Calculated properties

According to r2SCAN+D4, BaAgI<sub>3</sub> (C2/m) has a formation energy of -1.55 eV/atom.
At the LDA level, the (101) face of Sc<sub>5</sub>In<sub>4</sub>Ga (P4/mmm) (9.4 Å film) (remark: doubtful) shows a density of states within about 0.2 eV of the Fermi level of 1.058 states/eV per atom.
According to LDA, the (110) face of Ga<sub>2</sub>Al<sub>3</sub>N<sub>5</sub> (I4/mmm) (8.2 Å film) has an electron affinity of 3.21 eV.
At the rev-vdW-DF2 level, the (100) face of ScTiP (P4/nmm) (13.0 Å film) (remark: doubtful: it includes the strain energy of another functional's geometry) shows a surface energy of 1.99 J/m2.
According to HSEsol, the (101) surface of CaCl2 (P42/mnm) (10.4 Å film) has an ionization potential of 8.14 eV.
At the PBEsol level, a neutral As vacancy (site 5 of 5) in Mo4P3As5 (Cm) (36-atom cell, from the pure elements) shows a formation energy of 2.20 eV.
According to HSE06, the Vac<sub>Pt</sub><sup>×</sup> defect in Nb<sub>6</sub>VPt (I4/mmm) (32-atom cell, from the pure elements) (remark: doubtful: it includes the strain energy of another functional's geometry) has a formation energy of 4.69 eV.
At the PBEsol level, Ta<sub>2</sub>Pd<sub>4</sub>Au<sub>3</sub> (C2/m) shows a formation energy of -0.37 eV/atom.
According to HSE06, Mn substituting for Fe in NaFeO2 (Pc) (1 in 8) has a calculated widest gap near the Fermi level of 2.638 eV, a calculated gap between filled and empty levels of 2.638 eV, a net spin moment of the cell of 1 μB and a largest spin moment on one atom of 3.895 μB.
At the N12 level, BaCu<sub>2</sub>InS<sub>4</sub> (I-42m) shows a calculated band gap of 0.00 eV.
According to PBEsol, the (110) face of Sr<sub>2</sub>P<sub>2</sub>O<sub>7</sub> (C2/m) (11.4 Å film) has a surface energy of 0.47 J/m2.
At the LDA level, the (010) surface of La3Ni4Ga2 (C2/m) (6.3 Å film) shows a calculated band gap of 0.00 eV.
At the optPBE-vdW level, Ag substituting for Ga in zinc-blende GaSb (F-43m) (12.5% Ag) (remark: doubtful) shows a net spin moment of the cell of 0.270 μB and a largest spin moment on one atom of 0.025 μB.
According to HSE06, the (110) face of Ti<sub>2</sub>TaFe (P4/mmm) (10.5 Å film) has a calculated band gap of 0.00 eV.
According to r2SCAN, the Te<sub>P</sub> defect in a sheet of RhPCl<sub>2</sub> (1 in 9) has a lattice constant a of 3.510 Å, a height between the outermost atoms of 5.619 Å, a mean distance from the doped site to its 4 nearest neighbours of 2.553 Å and a change in area per atom of 1.576 %.
At the PBEsol level, NbVO5 (P-1) shows a calculated band gap of 1.69 eV.
According to BEEF-vdW, the Ru<sub>V</sub> defect in hexagonal VB<sub>2</sub> (1 in 8) (remark: doubtful: it includes the strain energy of another functional's geometry) has a substitution energy of 2.88 eV.
According to r2SCAN, Ga substituting for C (next to 4 Sn) in SnSi3C (Imm2) (1 in 10) has a lattice constant a of 3.683 Å, a lattice constant b of 3.787 Å, a lattice constant c of 26.89 Å, a mean distance from the doped site to its 4 nearest neighbours of 2.507 Å and a change in volume per atom of 2.105 %.
According to r2SCAN+rVV10, K2PbZrSe4 (P2/m) has a calculated widest gap near the Fermi level of 0.617 eV and a calculated gap between filled and empty levels of 0.617 eV.
At the SevenNet-l3i5 (machine-learned potential) level, the Cu<sub>Rh</sub><sup>×</sup> defect in RhCu<sub>7</sub> (Fm-3m) (32-atom cell, Rh-rich) shows a formation energy of 0.01 eV.
According to HSE06, the (11-20) face of Cd<sub>3</sub>Zn<sub>2</sub>S<sub>2</sub>Se<sub>3</sub> (R3m) (4.1 Å film) has an ionization potential of 6.49 eV.
At the HSE06 level, a neutral B interstitial in AuNiSb (F-43m) (24-atom cell, from the pure elements) (remark: doubtful: it includes the strain energy of another functional's geometry) shows a formation energy of 1.86 eV.
At the PBEsol level, Ti<sub>3</sub>Ni<sub>2</sub>Si<sub>4</sub> (C2/m) shows a density of states within about 0.2 eV of the Fermi level of 0.451 states/eV per atom, a shear modulus (Hill average) of 78.05 GPa, a Young's modulus (Hill average) of 202.5 GPa, a Poisson's ratio (Hill average) of 0.297, a longitudinal speed of sound in a polycrystal of 7.236 km/s and a transverse speed of sound in a polycrystal of 3.887 km/s.
According to rVV10, a 2D form of In<sub>2</sub>Sb<sub>2</sub>Se<sub>3</sub>Te<sub>3</sub> (C2/m) (1 layer) has a formation energy of -0.16 eV/atom.
According to r2SCAN+D3(BJ)-ATM, the (001) face of Ti<sub>2</sub>GeO<sub>6</sub> (P4<sub>2</sub>/mnm) (13.2 Å film) has an ionization potential of 6.10 eV.
At the optPBE-vdW level, the (10-11) face of MgZn<sub>2</sub>N<sub>2</sub> (P-3m1) (10.2 Å film) (remark: doubtful: it includes the strain energy of another functional's geometry) shows a surface energy of 0.88 J/m2.
At the r2SCAN level, HfScAs (Pmm2) shows a density of 8.548 g/cm³, a mean distance to the nearest neighbour of 2.767 Å, a mean distance from Sc to its 5 nearest neighbours of 2.816 Å and a mean distance from Hf to its 5 nearest neighbours of 2.815 Å.
According to HSE06, the (100) face of YBO<sub>2</sub>Se (Cmc2<sub>1</sub>) (8.4 Å film) has an ionization potential of 5.58 eV.
According to r2SCAN+rVV10, the (11-20) surface of IrCo4Ag3 (P3m1) (5.3 Å film) has a density of states within about 0.2 eV of the Fermi level of 0.660 states/eV per atom, a spin polarisation near the Fermi level of -47.59 % and a largest spin moment on one atom of 2.163 μB.
At the MACE-MPA-0 (machine-learned potential) level, a neutral Si vacancy in SnGeSi2O8 (P2/m) (48-atom cell, from the pure elements) shows a formation energy of 12.54 eV.
At the PBEsol level, KCaP (P4/nmm) shows a calculated band gap of 1.72 eV.
At the HSE06 level, RbAgGaF<sub>6</sub> (C2) shows a density of states within about 0.2 eV of the Fermi level of 0.571 states/eV per atom.